DFT results

r2SCAN + a Boltzmann size-effect model run on hexagonal VB₂, (0001) top surface, current along [11-20], single crystal with fully diffuse surfaces (remark: not checked against measurements; its bulk resistivity comes from a calculation that missed its lab check) finished: line resistivity at 295 K (5 nm CD, aspect ratio 1) = 26.4 μΩ cm, line resistivity at 295 K (10 nm CD, aspect ratio 1) = 17.4 μΩ cm, line resistivity at 295 K (20 nm CD, aspect ratio 1) = 12.9 μΩ cm
LDA on r2SCAN geometries run on cubic GaSb (F4̄3m, No. 216), shear displacement of 1/2[11̄0] across the (111) slip plane, in the shuffle set, under 3% compressive strain along the plane's normal, counting the work against that constant stress (remark: not checked against measurements) finished: unstable stacking fault energy γ_usf with in-plane relaxation also allowed = 780 mJ/m²
r2SCAN+rVV10 run on hydrogenated amorphous silicon carbide (SiC:H) with 42% H (modelled as Si40C44H60), reaction Si-Si + HCl → Si-Cl + H-Si of one molecule with one Si-Si bond, at one 2.28 Å bond picked for a low transition state, with the attacked Si bonded to 2 C and 2 Si, and the leaving Si to 3 C and 1 Si at angles of 103°, 112° and 117° to the bond, in the product (remark: the glass is a bond-switching model; other bonds change too) finished: r(Si_attacked···Si_leaving) = 2.83 Å, Si(attacked)–Cl(molecule) distance = 2.67 Å, internuclear distance r from the transferred H to the Cl of the attacking molecule = 2.45 Å, r(leaving Si···transferred H) = 1.55 Å
HSE06 hybrid DFT run on wurtzite InN (P63mc), Cu on In's site (remark: an unsure finite-size correction; less sure for a partly filled d or f shell; this method missed its lab check) finished: charge-state transition level (+2/0) referenced to the VBM = 0.65 eV, charge-state transition level (+2/0) under the CBM = 0.03 eV
rev-vdW-DF2//r2SCAN+rVV10 run on amorphous SiO2 with 4.1 OH per nm², reaction [C2H3O2]* + Hf(MeCp)2Me2 → Me* + [C2H3O2]Hf(MeCp)2Me (Hf(MeCp)2Me2 = dimethylbis(methylcyclopentadienyl)hafnium) at a full inhibitor layer of acetic acid (bound by AcOH + OH* → C2H3O2* + H2O; 3.4 per nm²), 1.45 nm² cell (remark: not checked against measurements; one patch of a glass that a learned potential made; the slab has a lower form) finished: reaction energy with the products still adsorbed, referenced to the separated reactants = -1.39 eV
r2SCAN+rVV10 run on clean Mo(110) surface, reaction MoO2Cl2 → MoO2Cl* + Cl* at a full inhibitor layer of methanethiol (bound by MeSH → CH3S* + ½ H2; 7.8 per nm²), less one molecule per cell,, 1.54 nm² cell finished: reacting Mo-Cl distance at the transition state (shorter of two) = 2.66 Å, larger reactive Mo-Cl separation at the transition state = 2.91 Å
r2SCAN meta-GGA run on amorphous In-Ga-Zn-O (In:Ga:Zn = 1:1:4), Ga atom (with a share of the trapped electrons; neighbours O at 1.89, 1.97 and 2.01 Å; nearest metal Zn at 2.45 Å; 1.55 Å from the defect) at an O vacancy (charge 0; the missing O was bonded to 1 Ga and 3 Zn; nearest metals Zn at 1.5 Å, Ga at 1.6 Å, Zn at 2.2 Å, Zn at 2.6 Å and Zn at 2.8 Å) (remark: a learned potential made the glass; includes a lasting rearrangement of the glass) finished: ns(defect) − ns(no defect) within the same atom's sphere = 0.14
r2SCAN+rVV10 with PBEsol's Born charges and ε∞ run on Ruddlesden-Popper form of Ca₂TiO₄, (001) film at +2% biaxial strain, space group P42/ncm, the ideal Ruddlesden-Popper cell's axes a ≤ b, single domain at 0 K and fixed strain (remark: this method missed its lab check) finished: directionally averaged static relative permittivity εr = 69.0, static εr perpendicular to the film surface = 17.8, static dielectric tensor component εaa = 94.6, static relative permittivity along the b axis = 94.6, static permittivity εc = 17.8
ωB97M(2)//PBE0-D3(BJ) run on gas-phase reaction Sc(nPr)3 → ScH(nPr)2 + propene (remark: not checked against measurements) finished: ΔH_298K for the reaction = 108.5 kJ/mol
r2SCAN+rVV10 run on a free-standing (100) film of 6 cation layers cut from monoclinic (P21/c) HfO2, with 4 H2O taken up on each face per 27 Å² cell (remark: not checked against measurements) finished: surface stress along the 5.18 Å cell edge (tensile positive) = -2.21 N/m, diagonal component of the surface stress tensor perpendicular to the 5.18 Å lattice vector (tension taken as positive) = 0.09 N/m, magnitude of the surface stress fxy (x along the 5.18 Å cell edge) = 0.00 N/m
HSE06 hybrid DFT run on O_i in low-density a-InGaZnO₄ (ρ = 4.75 g/cm³), at a site where it rests at charge 0 as a peroxide ion, with O bonded to Zn at 2.01 Å, In at 2.25 Å, and O bonded to Ga at 1.90 Å, In at 2.27 Å (remark: a learned potential made the glass; not checked against measurements, and a related check on crystals missed; a single hole may be bound too weakly; one site in one model; includes a lasting rearrangement of the glass; a lower form of another sort isn't counted) finished: correlation energy U = -0.83 eV
CCSD(T)//ωB97X-D3(BJ) run on splitting of a free HfBr₄ molecule into neutral HfBr₃ and Br fragments (remark: not checked against measurements) finished: bond dissociation energy at 0 K = 4.50 eV
r2SCAN meta-GGA run on Ti5Si3 (P63/mcm), Ni on Ti's site, the lowest of the inequivalent sites (remark: not checked against measurements; a lower electronic state may exist) finished: E_sol(Ni), μ_Ni = E_bulk(Ni), μ_Ti = E_bulk(Ti) = 1.06 eV
optB88-vdW//r2SCAN+rVV10 run on clean Ru(0001) surface, (cyclopentadienyl)tris(dimethylamido)hafnium adsorbed on a full inhibitor layer of 2,2,6,6-tetramethyl-3,5-heptanedione (enol) (bound by Hthd → C11H19O2* + ½ H2; 1.9 per nm²), 1.57 nm² cell (remark: not checked against measurements) finished: molecular ΔE_ads (negative for binding) = -0.88 eV
GGA-PBEsol run on β-Si₃N₄(0001) functionalized with NH₂ at 6.0/nm² and NH at 6.0/nm², band of the Si-I stretch of I bonded to Si (mixed with the skeletal bend at SiH2 bonded to I and N; one mode per cell) at the reacting site after the step N-H* + SiH2I2 → N-SiH2I* + HI, 1.5 nm² cell (remark: not checked against measurements; the product may have lower forms; less sure, as it couples to atoms that were held; rough, from few k-points) finished: total in-plane IR intensity per cell (both components added) = 47 km/mol
LAK on r2SCAN geometries run on amorphous In2O3, O atom (bonded to 4 In; 3.54 Å from the defect) at an O vacancy holding one H (charge +1; as H on metal; the missing O was bonded to 4 In; nearest metals In at 1.8 Å, In at 2.6 Å, In at 2.6 Å, In at 3.6 Å and In at 3.6 Å) (remark: such values missed their lab check; a learned potential made the glass; includes a lasting rearrangement of the glass) finished: ¹⁷O NMR quadrupolar coupling parameter C_Q = -1.80 MHz
transition-state theory on rev-vdW-DF2//r2SCAN+rVV10 run on bare TiN(100) surface, dicarbonyl(methylcyclopentadienyl)(nitrosyl)molybdenum adsorbed, 1.16 nm² cell, gas at 10 Pa (remark: not checked against measurements) finished: log10 θeq of the intact molecule at 250 °C, neglecting reactions = 0.0
HSE06 + Boltzmann transport with a constant relaxation time run on hexagonal CaPd₅ (P6/mmm, No. 191), r2SCAN structure (remark: the same calculation in r2SCAN missed its lab check on Hall coefficients for a constant mean free path; the mean Hall coefficient's sign depends on the scattering that is assumed) finished: 295 K ordinary Hall coeff. (low field, B along a, − for electrons, + for holes) = -1.66 ×10⁻¹⁰ m³/C, ordinary Hall resistivity per unit field ρH/B at 295 K for weak B along c (negative for electron-like conduction) = 0.236 ×10⁻¹⁰ m³/C, direction-averaged ordinary low-field Hall coefficient RH at 295 K (negative for electrons) = -1.03 ×10⁻¹⁰ m³/C
B2GP-PLYP-D3(BJ)//ωB97X-D3(BJ) run on gas-phase dissociative ionization e⁻ + GeEt3Cl → GeEt3 + Cl⁺ + 2 e⁻ (remark: not checked against measurements) finished: thermodynamic threshold (T = 0 K) = 17.40 eV
harmonic transition-state theory on rev-vdW-DF2 run on reaction Ni(iPr-amd)2* → Ni(CH3CH(CH2)NC(CH3)NCH(CH3)CH3)(iPr-amd)* + H* on Al/Ni-terminated NiAl(110) precovered with 2.4 CH3 per nm², 1.64 nm² cell, iPr-amd: N,N'-diisopropylacetamidinate (remark: this method missed its lab check on clean surfaces' barriers; any barrier to entering the layer is left out; may be too fast, as any rise to the separated fragments isn't counted) finished: log10 of the unblocked reaction probability per gas-surface encounter at 300 °C (no blocking by the layer) = -4.9
HSE06-D3(BJ)//r2SCAN+rVV10 run on non-crystalline Al₂O₃ with 7.2 surface OH groups per square nanometer, reaction C4H12NSi* + H2 → C4H13NSi + H* at a full inhibitor layer of bis(dimethylamino)dimethylsilane (bound by SiMe2(NMe2)2 + H* → SiC4H12N* + C2H7N; 1.8 per nm²), 1.11 nm² cell (remark: r2SCAN+rVV10 missed its lab check on layers' densities and losses; one patch of a glass that a learned potential made; the slab has a lower form) finished: activation barrier from the adsorbed state = 2.52 eV, energy of the transition state with respect to the separated reactants = 2.42 eV, reaction energy with the products still adsorbed, referenced to the separated reactants = 1.34 eV, E(separated products) − E(separated reactants) = 2.15 eV, net reaction energy with reactants and products at infinite separation and the surface annealed = 1.98 eV, desorption energy of the gaseous by-product = 0.81 eV
r2SCAN+rVV10 run on otherwise uncovered silicon (001) surface with 2×1 periodicity, reaction SH* → S* + H* (decomposition of an adsorbed fragment; the group's H moves to a surface Si atom that is two bonds from its site, and its S atom bonds to a surface Si atom that is two bonds from its site) at the two atoms of one dimer (Si-SH and Si-H), 2.36 nm² cell (remark: its electronic state is in doubt) finished: product-state bond length of the newly formed H–Si bond = 1.49 Å, product-state bond length of the newly formed S–Si bond = 2.25 Å
rev-vdW-DF2 run on substitutional Cu atom in the top layer of Pd(111) finished: Δz of Cu from the topmost clean-surface atoms (positive outward) = -0.09 Å, off-centre displacement of the copper atom = 0.09 Å, d_min(Cu–Pd) = 2.67 Å, net Bader charge of Cu = 0.23 e, greatest distance moved by a host atom = 0.04 Å
LC-ωPBE-D3(BJ)/SMD//B3LYP-D4 run on NH₃ attack on a Ge(OH)₃-OSiH₃ cluster representing oxidized SiGe with Ge–O bond rupture in aqueous medium, 3 further explicit waters, etchant at 1 mol/L, associative path (remark: this method missed its lab check; the change with temperature is unreliable) finished: log₁₀(k_TST/s⁻¹) per bond (80 °C, [etchant] = 1 M) = 0.5
ωB97M-V//ωB97X-D3(BJ) run on Mo(CO)⁺ + H dissociation pathway of isolated MoH(CO)⁺ (remark: not checked against measurements) finished: ΔE of dissociation at 0 K = 2.07 eV
HSE06 on r2SCAN geometries run on amorphous In-Ga-Zn-O (In:Ga:Zn = 4:2:3), O atom (neighbours Zn at 2.00 Å (which has 5 O), In at 2.11 Å (5 O), In at 2.12 Å (5 O), Ga at 2.15 Å (4 O); 2.66 Å from the defect) at an O vacancy holding one H (charge +1; as H on metal; the missing O was bonded to 2 In and 1 Ga; nearest metals Ga at 1.7 Å, In at 2.2 Å, In at 2.3 Å, Zn at 2.7 Å and Zn at 3.5 Å) (remark: such values missed their lab check; a learned potential made the glass) finished: ¹⁷O NMR quadrupolar coupling parameter C_Q = -2.96 MHz, asymmetry parameter of the nuclear quadrupole interaction = 0.68
transition-state theory on optB88-vdW//r2SCAN+rVV10 run on clean W(110) surface, triethylaluminium adsorbed on a full inhibitor layer of (dimethylamino)trimethylsilane (bound by SiMe3(NMe2) → SiC5H14N* + ½ H2; 2.0 per nm²), 1.48 nm² cell, gas at 10 Pa (remark: not checked against measurements; with estimated vibrations) finished: log10 θeq of the intact molecule at 250 °C, neglecting reactions = -6.9
r2SCAN with HSE06 band edges run on anatase TiO₂, sodium on the titanium site (Na(Ti)), with the pure elements as reservoirs (remark: not checked against measurements) finished: midgap formation energy = 8.74 eV, thermodynamically stable charge state at EF = E_VBM + Eg/2 = -3 e
ωB97M-V//ωB97X-D3(BJ) run on dissociative electron capture by gaseous AsF₂ to give AsF⁻ and atomic fluorine (remark: not checked against measurements) finished: thermodynamic threshold (T = 0 K) = 3.55 eV
rev-vdW-DF2 run on CH₃CH(CH₃)OH* dissociation to CH₃CH(CH₃)O* + H* on the (110) face of the γ phase of TiAl, Al-terminated (remark: this method missed its lab check) finished: reaction barrier measured from the adsorbed reactant = 0.38 eV, transition-state energy relative to the gas-phase reactant = -0.47 eV
r2SCAN meta-GGA run on 4H-SiC (P6₃mc, No. 186), diffusion of the Al(Si)-Va(Si) complex, path: the lowest for long-range travel within one plane, charge -1 (remark: a rival form or path lies close; the pair may not be bound; the supercell may bias an open shell's anisotropy; not checked against measurements) finished: migration barrier at a hydrostatic volumetric strain of -1.5% = 4.912 eV, migration barrier at a hydrostatic volumetric strain of +1.5% = 4.456 eV, activation energy for migration under -2% biaxial strain in the (001) plane = 5.320 eV, activation energy for migration under +2% biaxial strain in the (001) plane = 4.074 eV, diffusion barrier for the most favourable orientation under uniaxial [100] loading, strain -1% = 4.831 eV, diffusion barrier for the most favourable orientation under uniaxial [100] loading, strain +1% = 4.587 eV
binary-encounter-Bethe (BEB) theory on Hartree-Fock orbitals with an ωB97M-V threshold run on gaseous CHF2, name: difluoromethyl radical finished: maximum total electron-impact ionization cross section = 3.93 Å²